DFT results

DD-RSH-CAM predicts that a P interstitial (P_{i}) in InAl7N8 (space group No. 8) (an ordered alloy) (remark: a lower state may be missing; this method missed its lab check on levels) has a ZPL (e⁻ capture at q = +1) of 2.62 eV, a lattice reorganization energy λ (e⁻ capture, initial q = +1) of 0.76 eV, an average phonon energy for electron capture in charge state +1 of 86 meV, a lower bound on the Huang–Rhys factor S for electron capture in charge state +1 of 8.9, a classical barrier for nonradiative electron capture in the +1 charge state of 1.14 eV and an emission peak energy for radiative electron capture in charge state +1 of 1.86 eV.

RPBE on rescaled r2SCAN geometries predicts that a neutral Ta vacancy in TaSi2 (space group P6222) (removed Ta referred to the pure element) (remark: not checked against measurements) has an E_f of 3.0 eV.

r2SCAN+rVV10//rev-vdW-DF2 gives SiCl(CH3)2 adsorbed on W(110) (remark: the same calculation in rev-vdW-DF2 missed its lab check; some starts fell apart, so it may be short-lived) an E_form using CH4, SiH4, HCl and H2 gases as references of -2.29 eV.

LAK on r2SCAN geometries predicts that a Zn atom (bonded to 4 O; 2.38 Å from the defect) at interstitial H (charge -1; as a hydroxyl; nearest metals Ga at 2.3 Å, Zn at 2.4 Å, Zn at 2.5 Å, Zn at 2.5 Å and In at 3.1 Å) in amorphous In-Ga-Zn oxide (In:Ga:Zn = 1:1:2) (remark: such values missed their lab check; a learned potential made the glass; it may ionize in a larger cell; metals trap two of the electrons, and in HSE06 such forms are almost never as stable as charge +1) has a zinc-67 quadrupolar coupling C_Q of -18.7 MHz.

ωB97M(2)//PBE0-D3(BJ) gives the gas-phase reaction Rh(C5Me5)(chd) → Rh(chd) + C5Me5 (chd: 1,3-cyclohexadiene) (remark: not checked against measurements; far from the other functionals; a structure keeps a stray imaginary mode) a bond dissociation enthalpy at 298 K of 488.3 kJ mol⁻¹.

r2SCAN with HSE06 band edges gives interstitial Ru in α-AlF3 (space group R-3c) (in the growth that favours it most, with chemical potentials relative to the elements of 0 eV for Ru) (remark: a lower state may be missing; the defect may not keep this charge in a larger cell; an unsure finite-size correction; not checked against measurements) a defect formation energy at the valence band maximum (q = +5) of -6.99 eV.

ωB97M-V//ωB97X-D3(BJ) gives the gas-phase EI fragmentation pathway ZrCl3Br + e⁻ → ZrCl3 + Br⁺ + 2e⁻ (remark: not checked against measurements) a thermodynamic threshold (T = 0 K) of 15.80 eV.

ωB97M-V//r2SCAN+rVV10 with a CCSD(T) cluster correction predicts that the reaction O-H* + SiMe3(NMe2) → O-SiMe3* + HNMe2 (first ligand exchange) on α-cristobalite SiO2(101) surface with a single-silanol density of 4.9 nm⁻² (1.63 nm² cell) (remark: not checked against measurements) has a ΔE_ads before reaction (negative if bound) of -0.98 eV, a reaction energy after desorption of the gaseous product, relative to the separated reactants of -1.01 eV, an energy of reaction from isolated reactants to adsorbed products, before any product desorbs of -1.77 eV and a desorption energy of the gas-phase product of 0.77 eV.

scalar-relativistic r2SCAN gives an isolated pair of neutral Li and Rh atoms (lowest electronic state found, the interaction energy over the bare nuclei's repulsion) (remark: not checked against measurements) a screening function at an interatomic distance of 0.8 Å of 0.0244, a screening function at an interatomic distance of 0.9 Å of 0.0165, a screening function at an interatomic distance of 1 Å of 0.0109, a screening function at an interatomic distance of 1.1 Å of 0.00710, a screening function at an interatomic distance of 1.2 Å of 0.00460 and a screening function at an interatomic distance of 1.3 Å of 0.00299.

PBEsol + Landauer transport predicts that Mn at a (10-12)[1-210] STGB in hcp Ru (substituting for Ru, 1.46 solute atoms per nm²) (remark: the same calculation in r2SCAN missed its lab check on pure metals' clean boundaries; what a magnetic solute adds depends strongly on the functional; the functionals differ on the solute's moment; may not be converged) has a specific resistance, ↑ spin channel only of 1.07 fΩ m² and a spin-down channel area-specific resistance of 1.05 fΩ m².

r2SCAN+rVV10 predicts that the reaction Si-O + HF → Si-F + H-O of one molecule with one Si-O bond in Si30C10O55H30 model of organosilicate glass (SiCOH) with a methyl-to-silicon ratio of 1:3 (at one 1.64 Å bond picked for a low transition state, with the attacked Si bonded to 3 O and 1 C, and the leaving O to 2 Si at an angle of 124° to the bond) (remark: the glass is a bond-switching model) has a zero-point energy correction to the pre-reaction complex energy (relative to the free gas and the empty glass) of 0.07 eV, a zero-point energy correction to the transition-state energy relative to the free gas and the empty glass of 0.00 eV and a ZPE correction to the reaction energy (from the gas-phase molecule and pristine glass) of 0.09 eV.

LAK + Boltzmann transport with a constant mean free path gives Zr2SnC MAX phase (r2SCAN structure) (remark: the same calculation in r2SCAN missed its lab check; a component's sign depends on the scattering that is assumed) a low-field Hall coefficient R0 for H ∥ a at T = 295 K of -1.68 ×10⁻¹⁰ m³/C, an ordinary Hall coefficient R0 in the low-field limit (T = 295 K, H ∥ c, negative for electrons) of -1.45 ×10⁻¹⁰ m³/C and a direction-averaged ordinary low-field Hall coefficient RH at 295 K (negative for electrons) of -1.60 ×10⁻¹⁰ m³/C.